We ran DFT-HSE06 on the (110) surface of AuGeP2 (space group I-42d) (3.9 Å film) and found that its N(E) within ~0.2 eV of EF is 0.500 states/eV per atom.